DFT results

formula  system  functional  remark  isotropic ¹⁷O hyperfine coupling a [MHz]  axial ¹⁷O hyperfine coupling b (A∥ = a + 2b) [MHz]  quadrupole coupling eQVzz/h of ¹⁷O [MHz]  field-gradient asymmetry η  net spin on the atom (in its Voronoi cell) [electrons]  net s spin on the atom (in its PAW sphere) [electrons]
monoclinic hafnium dioxide  S-Mg pair (S_O–Mg_Hf), charge +1, spin 1/2, on the O site with 3 Hf at a mean 2.08 Å, about C1 symmetry, nucleus: O with 3 Hf at 2.07 to 2.13 Å and 1 S at 2.36 Å, 2.36 Å from the atom with the most spin  DFT-HSE06  this charge is never the stable one  -16.1  -9.98  -1.30  0.69  0.059  0.002